First-principles data

LDA run on Y2Rh4AlGe3 (space group P-4m2), Au substituting for Rh (site 1 of 3), 25% Au finished: density of states N(E) averaged over approximately EF ± 0.4 eV = 0.603 states/eV per atom
HSEsol run on Nb3S4 (space group P6_3/m), carbon substitutional on sulfur (C_{S}) (6-fold site), 1 in 16 finished: density of states N(E) averaged over approximately EF ± 0.4 eV = 0.303 states/eV per atom
r2SCAN run on RuO2 (space group Pa-3), Lu substituting for Ru, 1 in 8 finished: density of states N(E) averaged over approximately EF ± 0.4 eV = 0.565 states/eV per atom
r2SCAN+rVV10 run on Sc9Al3N2 (space group P-3m1), neutral N vacancy, 28-atom cell finished: density of states N(E) averaged over approximately EF ± 0.4 eV = 0.851 states/eV per atom
BEEF-vdW run on Pd3AuP8 (space group R-3), neutral vacancy on the phosphorus sublattice (V_{P}) (next to 1 Au, 1 P and 2 Pd), 24-atom cell finished: density of states N(E) averaged over approximately EF ± 0.4 eV = 0.311 states/eV per atom
OFR2 run on In7Al (space group Fm-3m) (remark: doubtful) finished: density of states N(E) averaged over approximately EF ± 0.4 eV = 0.578 states/eV per atom
r2SCAN run on Ca3Ru4Ge4 (space group I-43m), silicon substitutional on germanium (Si_{Ge}), 1 in 12 finished: density of states N(E) averaged over approximately EF ± 0.4 eV = 0.485 states/eV per atom
HSEsol run on La3Pd2CuAl3 (space group P31m), yttrium substitutional on lanthanum (Y_{La}), 1 in 9 finished: density of states N(E) averaged over approximately EF ± 0.4 eV = 0.429 states/eV per atom